Simulation summary

With r2SCAN+rVV10, we obtain for ScZr₅ZnSb in Immm a magnetization M of 0.00 μB per atom.
With r2SCAN meta-GGA, we obtain for Ba₈Pd₈O₂₃ in P-1 (remark: the magnetic order is undecided) a magnetization M of 0.00 μB per atom.
With r2SCAN+rVV10, we obtain for Cd₂SnGeN₄ in I-4 a magnetization M of 0.00 μB per atom.
Calculations on La₂AgPO₂ in P6₃/mmc with r2SCAN meta-GGA yield a magnetization M of 0.00 μB per atom.
Calculations on Zn2P2O7 in C2/c with HSE06 hybrid DFT yield a magnetization M of 0.00 μB per atom.
With r2SCAN+rVV10, we obtain for half-Heusler HfPdSn in F-43m a magnetization M of 0.00 μB per atom.
Calculations on ReGaSi in I4mm with r2SCAN meta-GGA yield a magnetization M of 0.00 μB per atom.
With r2SCAN meta-GGA, we obtain for In3Zr9N10 in R-3m a magnetization M of 0.00 μB per atom.
Calculations on LaGaSb₂ in C222₁ with r2SCAN+rVV10 yield a magnetization M of 0.00 μB per atom.
With r2SCAN+rVV10, we obtain for Ge₃TeSe₂ in P3m1 a magnetization M of 0.00 μB per atom.
Calculations on Cs₃Ir₈O₁₆ in C2/m with r2SCAN meta-GGA (remark: the magnetic order is undecided) yield a magnetization M of 0.00 μB per atom.
Calculations on Pt₃Au in R3m with r2SCAN meta-GGA (remark: the magnetic order is undecided) yield a magnetization M of 0.15 μB per atom.